DFT results

orthorhombic Ca4Mn2Al2O11 in Fmmm, no. 69 | r2SCAN+U | C44: 103 GPa | C55: 94.7 GPa | C66: 81.0 GPa
CrTa2SeS5 in Cm | r2SCAN+rVV10 | C11: 162 GPa | C12: 54.3 GPa | C13: 10.8 GPa | C22: 164 GPa | C23: 9.1 GPa | C33: 43.2 GPa
triclinic C26H22Ag2F14O4S2 in P-1, no. 2 | r2SCAN+rVV10 | C45: 3.1 GPa | C46: 0.5 GPa | C56: 0.8 GPa
C12H12CdN12 in P-1 | r2SCAN+rVV10 | C24: -1.5 GPa | C25: -2.5 GPa | C26: -11.9 GPa | C34: -1.5 GPa | C35: -9.5 GPa | C36: -7.4 GPa
triclinic In3ZrF7 in P1, no. 1 | r2SCAN+rVV10 | C44: 16.1 GPa | C55: 18.1 GPa | C66: 16.4 GPa | C14: 4.4 GPa | C15: 1.5 GPa | C16: -4.3 GPa
NdCuS2 in P21/c | DFT (r2SCAN) | C46: -5.0 GPa
monoclinic KB21H18 in C2, no. 5 | DFT (r2SCAN) | C46: 1.5 GPa
orthorhombic CaLaPdPt in Amm2, no. 38 | DFT (r2SCAN) | C11: 95.5 GPa | C12: 57.9 GPa | C13: 63.4 GPa | C22: 89.3 GPa | C23: 45.5 GPa | C33: 119 GPa